crystal, symmetry, method, remark, static permittivity
orthorhombic ScAl4As3Se3, Pmm2, PBEsol, doubtful, 11
orthorhombic HfSn2SiO8, Immm, PBEsol, -, 25
Al5Ga3P4As4, Cm, r²SCAN+D4, doubtful, 12
monoclinic Mg3CdSn2O8, Pm, PBEsol, -, 14
tetragonal CuAg2InTiSe4, P-42m, PBEsol, doubtful, 12
monoclinic Ca4MgCdP2As2, Cm, PBEsol, -, 17
rhombohedral LaBiPbSnO6, R3, PBEsol, -, 29
rhombohedral K2NaYCl6, R-3, PBEsol, -, 9